DFT results

[DD-PBE0 on HSE06 geometries] monoclinic zirconium dioxide in No. 14, Sc_{Zr}-Ti_{Zr} associate, charge 0, spin 1/2, about C1 symmetry, nucleus: Zr with 7 O at 2.04 to 2.26 Å, 2.18 Å from the atom with the most spin (remark: a lower, rearranged state exists): CQ(⁹¹Zr) = 13.8 MHz, N↑ − N↓ in the atom's Voronoi cell = -0.012 electrons
[PBEsol on HSE06 geometries] ordered Hf0.5Zr0.5O2 in No. 7, Al_{Hf}-Y_{Hf} associate, polar orthorhombic phase, Hf and Zr in alternate (001) planes, charge -1, spin 1/2, about C1 symmetry, nucleus: Zr with 7 O at 2.02 to 2.33 Å, 2.33 Å from the atom with the most spin (remark: this charge is never the stable one): CQ(⁹¹Zr) = -39.4 MHz, N↑ − N↓ in the atom's Voronoi cell = -0.006 electrons